Calculated properties

The recoil ejection of Cl from the surface of p(2×2)-reconstructed Si(100) slab (initially adsorbate-free, tilted dimers) with Cl added at a surface density of 1.7 nm⁻² (outermost Cl atom with 1 Cl-Si bond to the surface, recoil along the outward surface normal, 1.18 nm² cell, 0 K) was studied in r²SCAN, where its pre-recoil Cl–Si bond distance between the kicked species and the surface equals 2.07 Å and its Bader charge on the kicked Cl atom before the kick equals -0.75 e.